Computed values

formula & system & functional & remark & min(a$_{pc}$, b$_{pc}$, c$_{pc}$) [Å] & b$_{pc}$ (a$_{pc}$ ≤ b$_{pc}$ ≤ c$_{pc}$) [Å] & max(a$_{pc}$, b$_{pc}$, c$_{pc}$) [Å] \\
\hline
Hf$_{0.5}$Zr$_{0.5}$O$_2$ in the monoclinic P21/c structure, Si content 6.25% of cation sites, uncompensated oxygen-vacancy content 1.56% of oxygen sites & σ = 0, single SQS configuration, Hf$_{15}$Zr$_{15}$Si$_2$O$_{63}$ & DFT (LDA) & not checked against measurements & 5.068 & 5.075 & 5.271 \\